Relaxed structures from a DFT study of B on Ga's site at the Sb core of the 90° Shockley partial in GaSb (F-43m)

They can include metastable forms and reference structures, such as a clean host or a free molecule. Learned potentials proposed many of the starting structures, and made any amorphous part.

The defect in the dipole's cell (BGa287Sb288, charge -2), relaxed in r2SCAN:
576
Lattice="21.2393 -21.3152 0.0118 23.7565 21.3152 -0.032 0 0 17.3492" pbc="T T T"
Sb 22.125 -18.204 0.008
Ga 24.598 -17.306 0.008
Sb 24.493 -14.649 0.005
Ga 19.457 -13.789 0.007
Sb 11.883 -11.136 0.012
Sb 19.433 -11.119 0.005
Sb 26.928 -11.07 -0.002
Ga 21.943 -10.223 0.003
Sb 21.981 -7.561 0.006
Sb 29.44 -7.552 -0.006
Ga 16.981 -6.657 -0.002
Ga 24.488 -6.66 0.002
Ga 31.93 -6.679 0.011
Ga 9.306 -6.631 0.011
Sb 9.213 -3.964 0.014
Sb 24.605 -4.004 0.008
Sb 31.965 -4.039 0.003
Ga 4.146 -3.104 0.013
Ga 19.657 -3.116 0.001
Ga 27.111 -3.094 -0.007
Ga 41.569 -3.055 -0.014
Sb 20.01 -0.468 0.002
Sb 27.451 -0.452 -0.013
Ga 1.242 0.454 0.038
Ga 22.525 0.451 -0.011
Sb 38.424 2.743 -0.021
Sb 30.43 3.036 -0.016
Sb 22.857 3.1 -0.001
Sb 15.518 3.232 -0.003
Ga 33.042 3.844 0.026
Ga 40.828 3.939 -0.022
Ga 25.386 4.002 -0.002
Ga 17.998 4.05 -0.001
Sb 33.094 6.556 0.002
Sb 18.07 6.683 -0.002
Sb 25.502 6.663 -0.003
Ga 28.027 7.544 0
Ga 35.628 7.471 -0.021
Ga 20.554 7.565 -0.007
Sb 20.576 10.212 -0.007
Sb 28.063 10.209 -0.006
Ga 15.608 11.053 0.011
Ga 23.061 11.112 -0.013
Ga 30.584 11.088 0.001
Sb 15.581 13.687 0.04
Sb 23.021 13.769 -0.018
Sb 30.556 13.76 -0.013
Ga 25.514 14.658 -0.018
Sb 25.407 17.315 -0.025
Ga 34.467 -3.263 0.126
Sb 3.779 -0.447 0.1
Ga 8.597 0.428 0.074
Ga 14.947 0.672 0.341
Sb 34.971 -0.68 0.562
Ga 12.658 0.661 1.339
Sb 37.718 -0.554 1.687
Sb 13.229 -3.869 1.999
Sb 11.879 3.155 2.021
Sb 30.638 -11.084 2.141
Ga 13.174 -6.56 2.089
Ga 38.029 -3.191 2.101
Ga 15.858 -3.052 2.142
Sb 31.047 -0.479 2.093
Ga 26.224 0.461 2.14
Ga 42.447 0.465 2.091
Ga 36.965 3.728 2.099
Ga 7.034 4.06 2.118
Ga 14.289 4.148 2.13
Sb 36.895 6.476 2.118
Ga 9.423 7.603 2.094
Ga 21.756 14.662 2.14
Sb 21.632 17.321 2.116
Ga 24.108 18.201 2.132
Sb 23.73 20.855 2.122
Sb 18.396 -18.195 2.176
Ga 20.882 -17.296 2.179
Sb 20.751 -14.646 2.172
Sb 28.196 -14.616 2.15
Ga 15.644 -13.832 2.166
Ga 23.244 -13.756 2.169
Sb 15.647 -11.136 2.162
Sb 23.203 -11.102 2.168
Ga 33.139 -10.262 2.154
Ga 10.627 -10.186 2.181
Ga 18.169 -10.227 2.175
Ga 25.693 -10.199 2.169
Sb 18.209 -7.55 2.184
Sb 33.134 -7.636 2.158
Sb 10.638 -7.483 2.173
Sb 25.721 -7.549 2.168
Ga 20.737 -6.668 2.177
Ga 28.216 -6.661 2.159
Sb 5.456 -3.97 2.189
Sb 20.861 -4.004 2.188
Sb 28.309 -4.009 2.159
Ga 23.388 -3.099 2.174
Ga 30.808 -3.136 2.177
Ga 7.965 -3.025 2.227
Sb 16.411 -0.436 2.243
Sb 23.689 -0.446 2.182
Ga 18.905 0.438 2.204
Sb 34.284 2.968 2.246
Sb 4.599 3.102 2.166
Sb 19.151 3.094 2.17
Sb 26.627 3.105 2.167
Ga 21.648 3.997 2.171
Ga 29.204 3.964 2.161
Sb 29.291 6.639 2.165
Sb 21.765 6.655 2.165
Sb 14.353 6.759 2.162
Ga 31.843 7.483 2.18
Ga 16.851 7.56 2.167
Ga 24.265 7.56 2.165
Sb 16.858 10.192 2.172
Sb 24.305 10.222 2.159
Sb 31.87 10.184 2.165
Ga 19.335 11.086 2.166
Ga 26.811 11.116 2.16
Sb 19.295 13.73 2.162
Sb 26.787 13.779 2.154
Ga 29.297 14.679 2.159
Ga 35.612 -6.775 2.252
Sb 35.589 -4.138 2.322
Ga 5.085 0.457 2.251
Sb 7.676 -0.36 2.414
Ga 33.529 0.402 2.507
Sb 12.67 -0.383 3.872
Ga 38.696 0.432 4.109
Ga 12.082 -2.98 4.223
Sb 41.258 -0.463 4.245
Ga 10.674 4.11 4.22
Sb 10.659 6.739 4.247
Sb 22.127 -18.207 4.345
Ga 24.603 -17.308 4.347
Sb 16.969 -14.661 4.335
Sb 24.481 -14.658 4.339
Ga 19.479 -13.769 4.339
Ga 26.959 -13.766 4.333
Sb 11.888 -11.147 4.334
Sb 19.448 -11.107 4.338
Sb 26.909 -11.12 4.333
Ga 14.392 -10.18 4.32
Ga 21.956 -10.219 4.337
Ga 29.392 -10.246 4.317
Sb 21.992 -7.56 4.338
Sb 29.385 -7.616 4.326
Sb 14.41 -7.481 4.298
Ga 31.886 -6.839 4.326
Ga 24.496 -6.657 4.336
Ga 9.392 -6.51 4.35
Sb 31.879 -4.227 4.321
Sb 24.613 -4.001 4.336
Sb 39.21 -4.037 4.317
Ga 4.108 -3.115 4.341
Ga 27.12 -3.104 4.327
Sb 3.733 -0.457 4.338
Sb 27.386 -0.45 4.323
Ga 29.892 0.425 4.265
Ga 1.209 0.45 4.307
Sb 15.436 3.099 4.276
Sb 22.865 3.103 4.342
Sb 38.325 3.071 4.304
Sb 8.207 3.228 4.321
Ga 17.927 3.975 4.332
Ga 25.393 4.008 4.333
Ga 40.838 3.994 4.298
Sb 18.041 6.628 4.331
Sb 25.515 6.673 4.331
Ga 20.528 7.53 4.334
Ga 35.641 7.452 4.301
Ga 13.132 7.605 4.331
Ga 28.041 7.562 4.327
Sb 13.124 10.227 4.334
Sb 20.563 10.184 4.33
Sb 28.088 10.236 4.324
Ga 15.626 11.035 4.348
Ga 23.046 11.102 4.324
Ga 30.614 11.137 4.322
Sb 23.006 13.762 4.312
Sb 30.622 13.827 4.318
Ga 18.052 14.626 4.323
Ga 25.498 14.646 4.317
Sb 25.377 17.303 4.305
Ga 20.414 18.202 4.304
Ga 16.956 -6.619 4.351
Sb 17.044 -3.945 4.364
Sb 9.416 -3.797 4.354
Ga 19.619 -3.094 4.354
Sb 19.973 -0.445 4.437
Ga 15.155 0.426 4.393
Ga 22.516 0.452 4.385
Sb 30.435 3.052 4.355
Ga 33.065 3.872 4.427
Sb 33.093 6.571 4.379
Sb 15.612 13.661 4.376
Ga 34.297 -3.295 4.491
Ga 8.793 0.661 4.687
Sb 33.792 -0.704 4.972
Ga 11.073 0.65 5.695
Sb 31.184 -0.663 6.294
Sb 37.692 -0.492 6.364
Ga 42.483 0.453 6.437
Sb 11.82 3.141 6.369
Ga 9.429 7.578 6.437
Sb 18.357 -18.207 6.508
Ga 20.853 -17.313 6.512
Sb 20.74 -14.655 6.513
Sb 28.189 -14.613 6.518
Ga 15.703 -13.755 6.503
Ga 23.236 -13.769 6.511
Sb 15.676 -11.082 6.489
Sb 23.193 -11.112 6.51
Sb 30.634 -11.101 6.483
Ga 10.631 -10.194 6.507
Ga 18.197 -10.204 6.505
Ga 25.683 -10.216 6.501
Ga 33.121 -10.246 6.515
Sb 25.704 -7.567 6.507
Sb 33.112 -7.623 6.522
Sb 10.638 -7.491 6.513
Sb 18.234 -7.54 6.502
Ga 35.603 -6.807 6.547
Ga 20.759 -6.661 6.507
Ga 28.199 -6.701 6.5
Ga 13.171 -6.565 6.488
Sb 28.263 -4.058 6.505
Sb 5.426 -4.005 6.5
Sb 20.885 -4.003 6.506
Sb 13.216 -3.87 6.48
Ga 30.757 -3.263 6.479
Ga 37.957 -3.154 6.476
Ga 7.923 -3.056 6.5
Ga 23.415 -3.101 6.51
Sb 23.758 -0.452 6.528
Ga 4.848 0.448 6.543
Ga 26.272 0.471 6.518
Sb 4.596 3.112 6.506
Sb 19.125 3.087 6.51
Sb 26.623 3.118 6.508
Ga 14.305 4.008 6.462
Ga 21.637 3.986 6.507
Ga 29.181 3.995 6.499
Ga 37.038 3.967 6.509
Ga 7.041 4.067 6.518
Sb 21.758 6.649 6.505
Sb 36.954 6.637 6.488
Sb 14.33 6.658 6.482
Sb 29.285 6.662 6.502
Ga 16.823 7.515 6.498
Ga 31.825 7.536 6.518
Ga 24.262 7.55 6.499
Sb 16.852 10.152 6.507
Sb 24.3 10.212 6.493
Sb 31.861 10.218 6.5
Ga 19.324 11.075 6.492
Ga 26.807 11.098 6.493
Sb 19.294 13.725 6.483
Sb 26.773 13.76 6.485
Ga 21.763 14.647 6.486
Ga 29.28 14.65 6.481
Sb 21.657 17.303 6.479
Ga 24.126 18.207 6.481
Sb 23.796 20.868 6.466
Sb 35.572 -4.184 6.594
Ga 15.811 -3.012 6.557
Sb 7.331 -0.438 6.601
Ga 18.673 0.445 6.597
Sb 34.518 3.046 6.592
Sb 16.068 -0.351 6.744
Ga 35.246 0.464 6.816
Sb 11.063 -0.416 8.204
Ga 11.708 -3.011 8.55
Sb 14.448 -7.523 8.636
Sb 39.199 -4.073 8.638
Sb 27.568 -0.453 8.622
Sb 41.356 -0.469 8.634
Ga 30.165 0.438 8.613
Ga 38.836 0.386 8.6
Sb 30.481 3.088 8.641
Ga 10.685 4.088 8.557
Sb 10.647 6.716 8.606
Ga 13.13 7.566 8.648
Ga 18.052 14.6 8.647
Sb 25.409 17.313 8.649
Ga 20.401 18.188 8.647
Sb 22.119 -18.208 8.683
Ga 24.593 -17.31 8.682
Sb 16.971 -14.65 8.679
Sb 24.49 -14.653 8.68
Ga 19.48 -13.758 8.684
Ga 26.956 -13.716 8.674
Sb 11.887 -11.111 8.687
Sb 19.447 -11.093 8.681
Sb 26.923 -11.076 8.673
Ga 14.408 -10.202 8.663
Ga 21.957 -10.208 8.68
Ga 29.414 -10.202 8.652
Sb 29.43 -7.56 8.671
Sb 21.993 -7.547 8.683
Ga 16.987 -6.65 8.675
Ga 24.502 -6.652 8.681
Ga 31.923 -6.7 8.689
Ga 9.308 -6.636 8.686
Sb 31.969 -4.058 8.685
Sb 9.211 -3.967 8.689
Sb 17.11 -3.989 8.671
Sb 24.625 -3.992 8.685
Ga 4.148 -3.106 8.686
Ga 19.664 -3.11 8.681
Ga 27.141 -3.094 8.683
Sb 20.025 -0.463 8.685
Ga 8.586 0.425 8.75
Ga 22.549 0.449 8.684
Ga 1.242 0.45 8.702
Sb 38.34 3.036 8.664
Sb 8.268 3.107 8.656
Sb 22.862 3.1 8.677
Sb 15.516 3.232 8.673
Ga 33.082 3.911 8.708
Ga 25.39 4.005 8.681
Ga 40.831 4.001 8.657
Ga 17.995 4.054 8.676
Sb 33.1 6.602 8.673
Sb 18.067 6.687 8.675
Sb 25.505 6.666 8.674
Ga 28.032 7.541 8.678
Ga 35.635 7.506 8.66
Ga 20.549 7.574 8.67
Sb 13.122 10.194 8.66
Sb 20.571 10.223 8.669
Sb 28.065 10.208 8.669
Ga 15.62 11.023 8.673
Ga 23.061 11.112 8.663
Ga 30.584 11.091 8.677
Sb 15.603 13.647 8.69
Sb 23.022 13.766 8.657
Sb 30.554 13.762 8.662
Ga 25.514 14.657 8.657
Ga 34.472 -3.273 8.802
Sb 3.779 -0.449 8.767
Ga 14.941 0.673 9.017
Sb 34.952 -0.685 9.181
Ga 12.652 0.661 10.014
Sb 13.227 -3.868 10.675
Sb 37.565 -0.645 10.716
Sb 11.877 3.155 10.697
Sb 18.382 -18.197 10.847
Sb 20.754 -14.643 10.848
Sb 28.19 -14.62 10.827
Ga 15.654 -13.809 10.849
Ga 23.247 -13.754 10.846
Sb 15.654 -11.117 10.842
Sb 23.209 -11.098 10.845
Sb 30.626 -11.091 10.82
Ga 33.119 -10.263 10.839
Ga 25.699 -10.193 10.847
Sb 25.732 -7.542 10.848
Ga 28.227 -6.651 10.842
Ga 13.175 -6.56 10.767
Ga 37.986 -3.258 10.834
Ga 15.858 -3.051 10.816
Ga 26.341 0.448 10.828
Ga 42.527 0.469 10.8
Sb 4.595 3.1 10.841
Sb 19.151 3.098 10.846
Sb 26.65 3.102 10.837
Ga 36.924 3.828 10.824
Ga 21.649 4 10.845
Ga 7.03 4.056 10.794
Ga 14.287 4.15 10.806
Sb 36.889 6.543 10.823
Sb 29.304 6.631 10.838
Sb 21.765 6.657 10.836
Sb 14.353 6.76 10.841
Ga 9.416 7.597 10.771
Ga 16.849 7.563 10.845
Ga 24.265 7.564 10.842
Sb 24.303 10.226 10.838
Sb 31.871 10.19 10.843
Ga 19.327 11.105 10.839
Ga 26.811 11.116 10.835
Sb 19.283 13.754 10.837
Sb 26.784 13.78 10.831
Ga 21.761 14.64 10.826
Ga 29.294 14.679 10.836
Sb 21.651 17.289 10.814
Ga 24.117 18.195 10.814
Sb 23.784 20.854 10.82
Ga 20.87 -17.297 10.853
Ga 10.631 -10.189 10.869
Ga 18.177 -10.214 10.853
Sb 33.107 -7.639 10.852
Sb 10.639 -7.484 10.852
Sb 18.218 -7.539 10.861
Ga 35.607 -6.869 10.885
Ga 20.748 -6.659 10.855
Sb 5.451 -3.97 10.868
Sb 20.879 -3.995 10.863
Sb 28.334 -3.998 10.851
Ga 23.412 -3.092 10.856
Ga 30.84 -3.131 10.869
Ga 7.96 -3.027 10.903
Sb 31.124 -0.479 10.884
Sb 16.409 -0.434 10.915
Sb 23.767 -0.445 10.852
Ga 18.902 0.442 10.878
Ga 5.068 0.453 10.932
Sb 34.28 2.999 10.91
Ga 29.227 3.95 10.854
Ga 31.85 7.493 10.867
Sb 16.857 10.194 10.853
Sb 35.582 -4.27 10.952
Sb 7.665 -0.362 11.091
Ga 33.591 0.414 11.137
Sb 12.667 -0.384 12.545
Ga 12.08 -2.981 12.898
Sb 41.305 -0.464 12.932
Sb 15.437 3.099 12.95
Ga 10.673 4.112 12.895
Sb 10.659 6.741 12.923
Sb 22.129 -18.204 13.019
Ga 24.605 -17.302 13.022
Sb 16.969 -14.666 13.011
Sb 24.487 -14.65 13.016
Ga 19.477 -13.769 13.014
Ga 26.965 -13.75 13.01
Sb 11.891 -11.148 13.032
Sb 19.45 -11.106 13.014
Sb 26.925 -11.1 13.011
Ga 14.393 -10.179 13.003
Ga 21.959 -10.215 13.014
Ga 29.406 -10.208 12.996
Sb 22.001 -7.556 13.015
Sb 29.422 -7.57 13.011
Sb 14.412 -7.48 12.975
Ga 31.911 -6.718 13.017
Ga 16.957 -6.618 13.027
Ga 24.506 -6.648 13.016
Ga 9.391 -6.511 13.028
Sb 24.637 -3.994 13.016
Sb 39.203 -4.029 13.043
Sb 17.047 -3.944 13.037
Sb 9.414 -3.797 13.03
Ga 4.105 -3.115 13.025
Ga 19.623 -3.092 13.024
Ga 27.148 -3.091 13.028
Sb 34.999 -0.707 13.025
Sb 3.73 -0.457 13.036
Sb 27.491 -0.449 13.031
Ga 22.536 0.449 13.037
Ga 38.747 0.404 12.955
Ga 1.206 0.451 13.025
Sb 30.448 3.042 13.048
Sb 38.312 3.048 12.98
Sb 22.872 3.102 13.009
Sb 8.207 3.229 12.996
Ga 17.925 3.981 13.008
Ga 25.404 4 13.007
Ga 40.818 3.987 12.975
Sb 18.038 6.635 13.011
Sb 25.519 6.667 13.002
Ga 20.527 7.533 13.003
Ga 35.644 7.451 13.023
Ga 13.131 7.611 13.007
Ga 28.046 7.555 13
Sb 13.123 10.233 13.01
Sb 20.561 10.186 12.997
Sb 28.09 10.231 12.997
Ga 15.626 11.045 13.032
Ga 23.044 11.104 13.007
Ga 30.615 11.134 13.004
Sb 23.002 13.763 13.006
Sb 30.621 13.826 12.996
Ga 18.046 14.636 13.016
Ga 25.495 14.646 12.997
Sb 25.374 17.303 12.994
Ga 20.413 18.202 12.979
Sb 31.929 -4.089 13.056
Ga 34.395 -3.245 13.086
Sb 19.986 -0.444 13.098
Ga 15.153 0.426 13.065
Ga 33.056 3.872 13.105
Sb 33.098 6.571 13.061
Sb 15.606 13.668 13.055
Ga 30.046 0.382 13.156
Ga 8.79 0.661 13.362
Ga 11.072 0.65 14.367
Sb 11.82 3.14 15.043
Ga 14.305 4.006 15.135
Ga 9.434 7.591 15.111
Sb 18.37 -18.206 15.172
Ga 20.862 -17.308 15.184
Sb 20.743 -14.653 15.187
Sb 28.195 -14.604 15.192
Ga 15.684 -13.785 15.181
Ga 23.239 -13.761 15.187
Sb 15.668 -11.106 15.166
Sb 23.202 -11.104 15.185
Sb 30.643 -11.085 15.157
Ga 10.629 -10.192 15.191
Ga 18.188 -10.217 15.18
Ga 25.693 -10.196 15.177
Ga 33.128 -10.214 15.185
Sb 18.229 -7.551 15.176
Sb 33.127 -7.586 15.193
Sb 10.637 -7.49 15.192
Sb 25.727 -7.545 15.185
Ga 35.617 -6.751 15.228
Ga 20.753 -6.666 15.18
Ga 13.169 -6.565 15.164
Ga 28.224 -6.65 15.18
Sb 5.427 -4.006 15.178
Sb 20.881 -4.008 15.176
Sb 28.332 -4.005 15.196
Sb 13.216 -3.871 15.154
Ga 7.923 -3.054 15.177
Ga 23.41 -3.103 15.179
Ga 37.989 -3.072 15.212
Ga 15.81 -3.012 15.229
Ga 30.796 -3.024 15.196
Sb 23.748 -0.455 15.189
Sb 31.494 -0.492 15.184
Ga 42.436 0.45 15.154
Ga 4.854 0.453 15.229
Ga 26.261 0.461 15.175
Sb 4.599 3.117 15.181
Sb 19.127 3.086 15.18
Sb 26.627 3.11 15.182
Ga 37.039 3.833 15.223
Ga 21.639 3.984 15.173
Ga 29.187 3.995 15.185
Ga 7.044 4.074 15.192
Sb 36.957 6.546 15.192
Sb 21.759 6.647 15.173
Sb 14.331 6.657 15.154
Sb 29.282 6.661 15.179
Ga 16.82 7.526 15.179
Ga 24.264 7.545 15.17
Ga 31.825 7.522 15.201
Sb 16.846 10.167 15.196
Sb 24.301 10.207 15.168
Sb 31.863 10.208 15.18
Ga 19.328 11.061 15.166
Ga 26.808 11.095 15.166
Sb 19.297 13.705 15.155
Sb 26.774 13.758 15.16
Ga 29.281 14.649 15.158
Ga 21.751 14.668 15.176
Sb 21.632 17.332 15.177
Ga 24.112 18.212 15.166
Sb 23.762 20.871 15.183
Sb 35.597 -4.123 15.255
Sb 7.334 -0.437 15.283
Sb 37.816 -0.385 15.346
Ga 18.674 0.444 15.258
Sb 34.48 2.981 15.26
Sb 16.069 -0.351 15.413
Ga 35.147 0.373 15.425
Sb 11.07 -0.415 16.876
Ga 11.711 -3.01 17.223
Ga 30.008 0.379 17.162
B 38.874 0.377 17.249
Ga 10.687 4.091 17.23
Ga 26.959 -13.711 17.348
Ga 14.4 -10.216 17.336
Ga 29.419 -10.194 17.326
Sb 14.444 -7.534 17.31
Sb 39.199 -4.14 17.305
Sb 17.104 -3.994 17.343
Sb 41.102 -0.371 17.308
Sb 8.27 3.109 17.33
Sb 10.649 6.719 17.278
Ga 13.133 7.566 17.317
Sb 13.124 10.194 17.322
Ga 18.057 14.546 17.324
Sb 16.946 -14.704 17.351
